Computed values

[rev-vdW-DF2] hydroxylated (101) face of α-cristobalite SiO2 with 4.9 OH nm⁻² present as single silanols, band of the antisymmetric Si-O stretch of O bonded to two Si (one mode per cell) at the reacting site after the step O-H* + SiMe3(OEt) → O-SiMe2(OEt)* + CH4, cell area 1.6 nm² (remark: the product may have lower forms): average length of the stretching bonds = 1.620 Å